Simulation summary

Ni2CuSb [Fm-3m, cubic], neutral missing Ni atom (V_Ni), simulation box of 32 atoms by r²SCAN+rVV10 → N(E) within ~0.4 eV of EF 0.489 states/eV per atom
ZrPtGa [P63/mmc, hexagonal], neutral missing Ga atom (V_Ga), simulation box of 36 atoms by DFT-HSE06 → N(E) within ~0.4 eV of EF 0.535 states/eV per atom
Sc6PtP2Se3 [P-1, triclinic], neutral missing Se atom (V_Se) (site 2 of 2), simulation box of 36 atoms by optPBE-vdW → N(E) within ~0.4 eV of EF 0.577 states/eV per atom
La3Cu [Pnma, orthorhombic], Co on the Cu site (Co_Cu), x_Co = 12.5% by DFT-PBEsol → N(E) within ~0.4 eV of EF 1.292 states/eV per atom
WAlO4 [Cmmm, orthorhombic], Mo on the W site (Mo_W), 1 out of 4 by DFT-PBEsol (remark: doubtful: the cell's symmetry or starting geometry may have kept it from a lower structure) → N(E) within ~0.4 eV of EF 0.219 states/eV per atom
TiNbCN [P-6m2, hexagonal], neutral missing Nb atom (V_Nb) (next to 4 C and 1 N), simulation box of 36 atoms by DFT-r2SCAN → N(E) within ~0.4 eV of EF 0.376 states/eV per atom
Si4C3Ge [Amm2, orthorhombic], neutral missing Si atom (V_Si) (next to 2 C), simulation box of 32 atoms by DFT-r2SCAN → N(E) within ~0.4 eV of EF 0.122 states/eV per atom
Pt5Se9Te [Cm, monoclinic] by HSE06+D3(BJ) → N(E) within ~0.4 eV of EF 0.180 states/eV per atom